First-principles data

α-CrCdO₄ (112), no spin by r2SCAN+rVV10 → valence band maximum below the vacuum level 7.69 eV
FeYBa₂O₆ in Fm3̄m, cubic by DFT (r2SCAN) → atomic volume 13.7 Å³ per atom
half-Heusler TiFeTe, compare: mixture by DFT (LDA) → volume in the local-density approximation 15.90 Å³ per atom, LDA-calculated formation enthalpy ΔH_f at 0 K -0.613 eV atom⁻¹
BeIr₂B₂ (105) in I4/mmm, tetragonal by DFT-PBE → surface energy 2.49 J/m^2
Mg₂Cd₂Se₃Te on +0.5%-strained In₂PAs (cation first) by VASP (PBE) (remark: positive if it keeps its carrier in the second material) → valence-band discontinuity ΔE_V 1.00 eV, conduction band offset (CBO) 0.134 eV
K₂H₂TeO₅ in P1̄, triclinic, gap: HSE06 by the Bethe-Salpeter equation (on r2SCAN's bands, from HSE06's gap) → E_opt (lowest bright exciton, band gap from HSE06) 3.58 eV
LaSnTe3 in P4/nmm, (111) surface by r2SCAN+rVV10 → surface energy 0.43 J/m^2
PtSrBa (331) in F4̄3m, cubic by r2SCAN+rVV10 → surface energy 0.57 J/m^2